Simulation summary

formula & symmetry & case & theory & mean isomer shift against Ir metal [mm/s] \\
\hline
orthorhombic Hf₂Ir₃Al₉ & Cmcm & 193Ir Mössbauer spectroscopy & r²SCAN & 0.41 \\
Fe9Ir3B4 & Pm & 193Ir Mössbauer spectrum & r²SCAN & 0.05 \\
triclinic Bi₂CuIrO₆ & P1̄ & 193Ir Mössbauer spectroscopy & r²SCAN & -0.98 \\
tetragonal Mo₅NiIr₄ & P4/mmm & 193Ir Mössbauer spectroscopy & r²SCAN & 1.03 \\
orthorhombic Ti₂MnIr₂AuGa₂ & Pmm2 & 193Ir Mössbauer spectroscopy & r²SCAN & 0.26 \\
hexagonal MoCrIr₆ & P6̄m2 & 193Ir Mössbauer spectroscopy & r²SCAN & 0.55 \\
tetragonal MgZr₂Ir₃ & P4/mmm & 193Ir Mössbauer spectroscopy & r²SCAN & 0.94 \\
tetragonal Ti₅Ir₄Zn & P4/mmm & 193Ir Mössbauer spectroscopy & r²SCAN & 1.51 \\
tetragonal Sr₂Ir₃InSn₄ & P4̄m2 & 193Ir Mössbauer spectroscopy & r²SCAN & -0.17 \\
tetragonal La₂Ir₃PdAs₄ & P4̄m2 & 193Ir Mössbauer spectroscopy & r²SCAN & -0.22 \\
tetragonal Ca₂FeIr₃Si₄ & P4̄m2 & 193Ir Mössbauer spectroscopy & r²SCAN & 1.23 \\
orthorhombic MnIr₃Ga₂ & Cmmm & 193Ir Mössbauer spectroscopy & r²SCAN & -0.88 \\
monoclinic Ca₄Ir₈P₇ & P2₁/m & 193Ir Mössbauer spectroscopy & r²SCAN & -0.13 \\
Zr4Ir3Pd & Pm & 193Ir Mössbauer spectrum & r²SCAN & 1.96 \\
cubic Tb₄Ir₇Ge₆ & Im3̄m & 193Ir Mössbauer spectroscopy & r²SCAN & -0.18 \\
orthorhombic SrIr₆In₆ & Immm & 193Ir Mössbauer spectroscopy & r²SCAN & -0.80 \\
monoclinic TiIrSn & Cm & 193Ir Mössbauer spectroscopy & r²SCAN & 0.74 \\
monoclinic Ir₃Zn₇ & C2/m & 193Ir Mössbauer spectroscopy & r²SCAN & -0.99 \\
Y2Ir4InSi3 & P-4m2 & 193Ir Mössbauer spectrum & r²SCAN & 0.55 \\
tetragonal Y₂Ir₄CuGe₃ & P4̄m2 & 193Ir Mössbauer spectroscopy & r²SCAN & 0.24 \\
tetragonal La₂NiIr₄Si₃ & P4̄m2 & 193Ir Mössbauer spectroscopy & r²SCAN & 0.67 \\
tetragonal CrFeIr₆ & P4/mmm & 193Ir Mössbauer spectroscopy & r²SCAN & 0.51 \\
tetragonal Sc₃MnIr₄ & P4/mmm & 193Ir Mössbauer spectroscopy & r²SCAN & 0.79 \\
La2NiIr3Ge4 & P-4m2 & 193Ir Mössbauer spectrum & r²SCAN & 0.52 \\